DFT-LDA gives ZnKP (P63/mmc) (remark: doubtful: it includes the strain energy of another functional's geometry) an E_f of -0.48 eV per atom.
DFT-LDA gives YAl2B2N5 (Imm2) (remark: doubtful: it includes the strain energy of another functional's geometry) an E_f of -1.19 eV per atom.